First-principles data

Co3RuSiGe (Pm) was studied in PBE, where its mean distance from the Ru site to its 13 nearest neighbours equals 2.624 Å.